Calculated properties

rock-salt NbC (space group Fm-3m), neutral Nb vacancy, Nb-rich; r2SCAN; unrelaxed formation energy E_f: 4.89 eV; total magnetic moment change ΔM: 0.0 μB